V₃Se₄S₂ in P6̄m2, hexagonal was studied in r2SCAN+rVV10 (remark: the magnetic order is undecided), where its magnetic moment equals 0.00 μB/atom.

Within r²SCAN, TiV5GaSb in Pmm2 is found to have a magnetic moment of 0.00 μB/atom.

Mg₃NbFeCo in F4̄3m, cubic was studied in r²SCAN, where its magnetic moment equals 0.17 μB/atom.

CaNi₅N₄ in P4̄m2, tetragonal was studied in r²SCAN, where its magnetic moment equals 0.24 μB/atom.

Within r²SCAN, MgBe₃O₄ in P2₁, monoclinic is found to have a magnetic moment of 0.00 μB/atom.

Within r2SCAN+U, MnAlO2(BO3) in P21/c is found to have a magnetic moment of 0.38 μB/atom.

La2MnTiO6 in P21/c was studied in r2SCAN+U, where its magnetic moment equals 0.00 μB/atom.

Within r²SCAN, Ta₂VNi₆Ga₃ in I4/mmm, tetragonal is found to have a magnetic moment of 0.00 μB/atom.

Within r2SCAN+rVV10, HfFe₃Ag₂As₄ in P2₁/m, monoclinic (remark: the magnetic order is undecided) is found to have a magnetic moment of 0.27 μB/atom.

Within HSE, BeV₂O₆ in P4₃2₁2, tetragonal is found to have a magnetic moment of 0.00 μB/atom.

Within r2SCAN+rVV10, Bi₃O₂SeSCl in I4mm, tetragonal is found to have a magnetic moment of 0.00 μB/atom.

Within r²SCAN, La₃LuO₆ in R3̄, rhombohedral is found to have a magnetic moment of 0.00 μB/atom.

Co₂Ni₂PdAs in Cmcm, orthorhombic was studied in GGA-PBEsol (remark: the magnetic order is undecided), where its magnetic moment equals 0.64 μB/atom.

Within r²SCAN, Pb₂MgIrO₆ in C2/m, monoclinic is found to have a magnetic moment of 0.00 μB/atom.

Within r²SCAN, Ta₄Ni₃PtB₄ in Pm, monoclinic is found to have a magnetic moment of 0.00 μB/atom.

Within r²SCAN, BaTiO in P4/nmm, tetragonal is found to have a magnetic moment of 0.00 μB/atom.